Computed values

Compound; Space group; Case; Method; Remark; Result; observed
Cu3AgTiTe4; I222; -1.6% biaxial strain in the (001) plane; TASK; -; calculated energy gap 1.2 eV; -
Hf3GeN; Cmcm; under biaxial strain of -1.6% in the (100) plane; PBEsol; -; volume 16 Å^3/atom; -
Sn3La4; R-3; -; PBEsol; -; bulk modulus 47 GPa; -
C9H4Cl3IO; P-1; -; r2SCAN+D3(BJ); doubtful; directional harmonic mean hole mass ⟨1/mh*⟩⁻¹ 2.463 m0; -
IrSbP; P2_1/c; under biaxial strain of +1.6% in the (001) plane; DD-RSH-CAM; -; calculated energy gap 1.2 eV; -
WTiRb2N4; I-4; -; HISS+SOC; -; me* 0.58 m0; -
AlPd6Sb; Cmmm; -; N12; doubtful: it includes the strain energy of another functional's geometry; enthalpy of formation -0.6 eV atom⁻¹; -
In2MnZr2S6; C2/m; -; PBEsol; -; maximum site-projected spin moment 4.087 μ_B; -
SnMo3S2Te6; P3m1; -; MS-PBEl; -; calculated energy gap 0.0 eV; -
ZrTi2Pd5; I4/mmm; -; PBEsol; -; calculated energy gap 0.0 eV; -
tungsten diarsenide; Pa-3; -; LAK; doubtful: it includes the strain energy of another functional's geometry; relative energy vs. the C2/m polymorph 653.1 meV/atom; -
Ru3ZnSi2; P4/mmm; at 3 GPa; MS-PBEl; -; near-Fermi-level density of states (DOS, window half-width ≈ 0.2 eV) 0.601 states/eV per atom; -
Sn2Cu2AgNi3; R3m; -; HSE06; -; calculated energy gap 0.0 eV; -
antimony oxybromide; P4/nmm; -; HSE12; -; me* 0.35 m0; -
FeCu7; Fm-3m; -; LDA; not the ground state; net spin moment 0.3 μB per atom; -
CdNi3; I4/mmm; spin-restricted; AM05; doubtful: it includes the strain energy of another functional's geometry; total energy minus that of the run with ferromagnetic starting moments 6.89 meV per Ni atom; -
Ni2Se; Cmcm; -; vdW-DF2; -; near-Fermi-level density of states (DOS, window half-width ≈ 0.2 eV) 1.298 states/eV per atom; -
VTi2HfN4; Cm; cell parameters taken from HfZr2VN4; PBEsol; -; "near-Fermi-level density of states (DOS, window half-width ≈ 0.4 eV) 0.507 states/eV per atom; maximum site-projected spin moment 1.213 μ_B"; -
rubidium fluoride; R3m; -; PBEsol; -; calculated energy gap 5.5 eV; RbF (NaCl structure, Fm-3m): band gap 10.35 eV
GaCuTeS; Cc; +2% biaxial strain in (001), no Poisson relaxation; TASK; -; calculated direct gap Eg,dir 1.189 eV; -
NbHf3O8; P-4m2; under biaxial strain of -2.25% in the (001) plane; PBEsol; -; volume 10 Å^3/atom; -
VFe3; I4/mmm; -; PET-OMat-S (machine-learned potential); -; volume 12 Å^3/atom; -
NaLuRhSb; P-42m; -; PBEsol; -; "max. Γ phonon freq. (computed cell) 277.4 cm-1; total-energy difference E − E(ordered F-43m) 143.7 meV/atom"; -
BaCr2O5; Pmmn; -; AK13; -; maximum site-projected spin moment 2.000 μ_B; -